Within PBEsol (partly with r²SCAN force constants) + T-matrix and Boltzmann transport, a B dopant on a Si site in 4H-carborundum (4H, hexagonal silicon site, -1 charge state, defect density 1e20 cm⁻³, electron-phonon scattering neglected, isotropic average) (remark: the same calculation in r2SCAN missed its lab check on dopants that give free carriers; the defect's scattering is probably a little low) is found to have a decrease in the lattice contribution to the thermal conductivity at room temperature of 16 % and a 1/κ_defective − 1/κ_pristine at room temperature of 0.45 m K/kW. Within PBEsol (partly with r²SCAN force constants) + T-matrix and Boltzmann transport, a Mg dopant on a Ga site in wurtzite gallium mononitride (-1 charge state, 1 × 10²⁰ defects per cm³, excluding scattering by free carriers, isotropic average) (remark: the same calculation in r2SCAN missed its lab check on dopants that give free carriers; the defect's scattering is probably a little low) is found to have a decrease in the lattice contribution to the thermal conductivity at room temperature of 30 % and a 1/κ_defective − 1/κ_pristine at room temperature of 1.9 m K/kW. Co on C's site in C (space group Fd-3m) (charge +1, no free-carrier scattering, 1e20 defects/cm³) was studied in PBEsol (partly with r²SCAN force constants) + T-matrix and Boltzmann transport (remark: the same calculation in r2SCAN missed its lab check on dopants that give free carriers; from a small supercell, whose images affect the defect strongly), where its decrease in the lattice contribution to the thermal conductivity at room temperature equals 73 % and its 1/κ_defective − 1/κ_pristine at room temperature equals 1.2 m K/kW. A Rh dopant on an In site in cubic indium sesquioxide (indium site of S₆ point symmetry, uncharged, [defect] = 1 × 10²⁶ m⁻³) was studied in HSE06 (partly with r²SCAN force constants) + T-matrix and Boltzmann transport (remark: the same calculation in r2SCAN missed its lab check), where its decrease in the lattice contribution to the thermal conductivity at room temperature equals 3.1 % and its 1/κ_defective − 1/κ_pristine at room temperature equals 2.5 m K/kW. H on Si's site in diamond cubic Si (space group Fd-3m) (charge +1, H relaxed off the site, like an interstitial beside a vacancy, no free-carrier scattering, 1e20 defects/cm³) was studied in r²SCAN + T-matrix and Boltzmann transport (remark: this method missed its lab check on dopants that give free carriers; rough, as an atom is too loosely held to be harmonic), where its decrease in the lattice contribution to the thermal conductivity at room temperature equals 71 % and its 1/κ_defective − 1/κ_pristine at room temperature equals 15 m K/kW. Within HSE06 (partly with r²SCAN force constants) + T-matrix and Boltzmann transport, La on Ge's site in zinc-blende GeSi (space group F-43m) (ordered model, charge -1, La relaxed off the site, like an interstitial beside a vacancy, no free-carrier scattering, 1e20 defects/cm³) (remark: the same calculation in r2SCAN missed its lab check on dopants that give free carriers; from a small supercell, whose images affect the defect strongly; the real, disordered material conducts heat much less well; rough, as an atom is too loosely held to be harmonic) is found to have a decrease in the lattice contribution to the thermal conductivity at room temperature of 83 % and a 1/κ_defective − 1/κ_pristine at room temperature of 37 m K/kW. A F dopant on an O site in monoclinic hafnium dioxide (space group P2₁/c) (threefold-coordinated O site, -1 charge state, free-carrier scattering neglected, defect concentration 1×10²⁰ cm⁻³, directionally averaged) was studied in r²SCAN + T-matrix and Boltzmann transport (remark: this method missed its lab check on dopants that give free carriers; the defect's scattering is probably a little low; the change in the bonds probably reaches beyond the atoms calculated; the host's anharmonic force constants fit less well than usual; sensitive to a small gap between the defect's levels), where its decrease in the lattice contribution to the thermal conductivity at room temperature equals 14 % and its 1/κ_defective − 1/κ_pristine at room temperature equals 13 m K/kW. A Mg dopant on an In site in cubic indium monophosphide (space group F4̄3m) (1×10²⁰ cm⁻³ of defects in the -1 charge state, neglecting phonon-carrier scattering) was studied in r²SCAN + T-matrix and Boltzmann transport (remark: this method missed its lab check on dopants that give free carriers; the defect's scattering is probably a little low; the change in the bonds probably reaches beyond the atoms calculated), where its decrease in the lattice contribution to the thermal conductivity at room temperature equals 50 % and its 1/κ_defective − 1/κ_pristine at room temperature equals 16 m K/kW. A Ti dopant on an Al site in wurtzite aluminium nitride (defect conc. 1E20/cm³, zero charge, 1 unpaired e⁻, directional avg.) was studied in PBEsol (partly with r²SCAN force constants) + T-matrix and Boltzmann transport (remark: the same calculation in r2SCAN missed its lab check; leaves out scattering by the defect's spin or reorientation; the force constants are rough; sensitive to a small gap between the defect's levels), where its decrease in the lattice contribution to the thermal conductivity at room temperature equals 54 % and its 1/κ_defective − 1/κ_pristine at room temperature equals 3.8 m K/kW. Cr on B's site in zinc-blende BP (space group F-43m) (neutral, 3 unpaired electrons, 1e20 defects/cm³) was studied in r²SCAN + T-matrix and Boltzmann transport (remark: this method missed its lab check; leaves out scattering by the defect's spin or reorientation; rough, as its electronic state depends on the k-points), where its decrease in the lattice contribution to the thermal conductivity at room temperature equals 80 % and its 1/κ_defective − 1/κ_pristine at room temperature equals 8.7 m K/kW. Mg on Sn's site in rutile SnO2 (space group P42/mnm) (charge -2, no free-carrier scattering, 1e20 defects/cm³, averaged over directions) was studied in r²SCAN + T-matrix and Boltzmann transport (remark: this method missed its lab check on dopants that give free carriers; the defect's scattering is probably a little low), where its decrease in the lattice contribution to the thermal conductivity at room temperature equals 21 % and its 1/κ_defective − 1/κ_pristine at room temperature equals 5.5 m K/kW. Within PBEsol (partly with r²SCAN force constants) + T-matrix and Boltzmann transport, Be on In's site in ZnInGaO4 (space group R3m) (ordered model, charge -1, Be relaxed off the site, no free-carrier scattering, 1e20 defects/cm³, averaged over directions) (remark: the same calculation in r2SCAN missed its lab check on dopants that give free carriers; the defect's scattering is probably a little low; the real, disordered material conducts heat much less well; probably a little high, from the phonon mesh) is found to have a decrease in the lattice contribution to the thermal conductivity at room temperature of 18 % and a 1/κ_defective − 1/κ_pristine at room temperature of 9.6 m K/kW.